Calculations on an In atom (bonded to 5 O; 3.73 Å from the defect) at an O vacancy holding two H (charge +2; as one H on metal and a hydroxyl; the missing O was bonded to 3 Ga; nearest metals Ga at 1.6 Å, Ga at 2.1 Å, Ga at 2.7 Å, Ga at 2.9 Å and In at 3.4 Å) in amorphous InGaZnO4 (cooled at 3 K/ps) with r²SCAN (remark: not checked against measurements; a learned potential made the glass; includes a lasting rearrangement of the glass; without the cell's charged background, about 0.2 eV higher per unit of positive charge; with the core hole its sign may differ) yield an initial-state In 1s core-level binding energy shift relative to the In average in the defect-free film of 0.02 eV and an initial-state In 1s core-level binding energy shift relative to the same atom in the defect-free structure of 0.01 eV.